## ordered Ga0.75Al0.25N (space group Pm)
LDA results
CBM effective mass: 0.23 mₑ

## LiAlS2 (space group P3m1)
WC results
CBM effective mass: 0.26 mₑ